DFT results

DFT-PBEsol gives LaCuN in P4/nmm a formation energy of -0.7 eV per atom.
DFT-r2SCAN gives Ga<sub>6</sub>ScAlO<sub>12</sub> in R-3 a formation energy of -2.4 eV per atom.
DFT-r2SCAN gives HfTi<sub>2</sub>Pt<sub>9</sub> in P-3m1 a formation energy of -1.0 eV per atom.
optB86b-vdW gives TaNi2Si2 in I4/mmm a formation energy of -0.5 eV per atom.
DFT-HSE06 gives Pd3SnSe5 in R3 a formation energy of -0.3 eV per atom.
DFT-HSE06 gives ordered NaMg<sub>0.5</sub>Zn<sub>0.5</sub>Sb<sub>0.75</sub>As<sub>0.25</sub> in Fmm2 a formation energy of -0.4 eV per atom.
rSCAN gives Ba<sub>3</sub>Mg<sub>2</sub>CdO<sub>6</sub> in C2 (remark: doubtful: it includes the strain energy of another functional's geometry) a formation energy of -2.6 eV per atom.
DFT-HSE06 predicts that ordered Mg<sub>0.5</sub>Cd<sub>0.5</sub>Se in P-4m2 has a formation energy of -1.1 eV per atom.
DFT-r2SCAN predicts that GaTaSe4 in P2/c has a formation energy of -0.6 eV per atom.
PET-OMat-S (machine-learned potential) gives CaYCuAl in F-43m a formation energy of -0.2 eV per atom.
r2SCAN+D3(BJ) gives BaZnAg<sub>2</sub>Ga in I4mm a formation energy of -0.2 eV per atom.
DFT-r2SCAN predicts that Ta<sub>2</sub>WB<sub>6</sub> in R-3m has a formation energy of -0.5 eV per atom.
r2SCAN+D3(BJ)-ATM gives K<sub>4</sub>AgCl<sub>5</sub> in R-3m a formation energy of -2.0 eV per atom.
DFT-r2SCAN predicts that SmIrPt in Imma has a formation energy of -0.9 eV per atom.
DFT-PBEsol predicts that Nb4AlC2As in P-6m2 has a formation energy of -0.7 eV per atom.
DFT-r2SCAN gives AlAsS<sub>4</sub> in I-4 a formation energy of -0.5 eV per atom.